Computed values

According to DFT-r2SCAN, Co₆PtIrSi₄ (Pm, monoclinic) has a magnetization M of 0.39 μ_B/atom. According to MACE-MPA-0 (machine-learned potential), a neutral S vacancy in Pu4SeS3 (Pm-3m) (32-atom cell, from the pure elements) has a defect formation enthalpy ΔH_f of 5.02 eV.